Calculated properties

We ran DFT (r2SCAN) on the (110) surface of Mo [Im-3m] (11.1 Å film) and found that its density of states within about 0.2 eV of the Fermi level is 0.742 states/eV per atom. We ran DFT (PBEsol) on CsCl-type TiRu and found that its density of states within about 0.2 eV of the Fermi level is 0.271 states/eV per atom and its mean Fermi velocity is 6.340 10⁵ m/s. We ran DFT (PBE) on monoclinic NiFe$_4$ [#12] and found that its density of states within about 0.2 eV of the Fermi level is 0.889 states/eV per atom, its spin polarisation near the Fermi level is -39.06 % and its largest spin moment on one atom is 2.522 μB. When Pt2GeSi [Pmc21] is calculated with DFT (PBE), the density of states within about 0.2 eV of the Fermi level is 0.248 states/eV per atom.